Calculated properties

compound	space group	system	functional	remark	result
cubic GaAs	F4̄3m, No. 216	As_Ga at the (110) APB, slid along the fault plane from the ideal geometry, net charge 0, vs. the equivalent bulk site	PBEsol on rescaled r²SCAN geometries (VASP)	not checked against measurements; the reference site may not be converged	segregation energy at a site with 1 gallium and 3 arsenic neighbours, 0.9 Å from the fault centre -0.267 eV; segregation energy at a site with 4 arsenic neighbours, 3.0 Å from the fault centre -0.165 eV
cubic Ge	Fd3̄m, No. 227	Pd interstitial at an extrinsic (111) SF, charge q = 0, vs. its ground-state bulk site	r²SCAN (VASP)	not checked against measurements	segregation energy at a site with 6 germanium neighbours, 11.4 Å from the fault centre 0.015 eV
cubic SiC	F4̄3m, No. 216	B substituting for Si at an intrinsic stacking fault (ISF) on (111), charge state -1, relative to its bulk site on the lower-energy side of the polar fault	PBEsol on rescaled r²SCAN geometries (VASP)	not checked against measurements; uncertain by about 0.01 eV from the potential step across the fault	site energy at 0.3 Å from the fault center toward the cation face (hexagonal stacking) 0.124 eV; site energy E_site in hexagonal (ABA) stacking at a distance of 2.2 Å from the central plane of the fault in the anion-face direction 0.016 eV; relative defect energy ΔE at a cubic (k) site 4.7 Å from the fault mid-plane towards the anion-polar face -0.004 eV